First-principles data

* AlGa2BN4 in P3m1: r2SCAN+rVV10 mean electron mass 0.30 m_e
* Cd7S6Se in R3m, -1% isotropic strain within the (0001) plane: PBE mean electron mass 0.11 m_e
* ordered AlP0.25As0.75 in Pmm2: PBE mean electron mass 0.37 m_e
* AlSiGeTaO8 in I-4m2, +1% isotropic strain within the (001) plane: r2SCAN mean electron mass 1.13 m_e
* Mg3Zn5Se8 in Pm: LAK mean electron mass 0.18 m_e
* ordered W0.5Mo0.5SSe in Pm, -1.5% isotropic strain within the (001) plane: r2SCAN (remark: doubtful) mean electron mass 0.53 m_e
* ordered ZnSn0.5Ge0.5N2 in Pc, -1.5% isotropic strain within the (010) plane: PBE+D3 mean electron mass 0.12 m_e
* SnHfO4 in P-3m1, at 2 GPa: PBE mean electron mass 0.48 m_e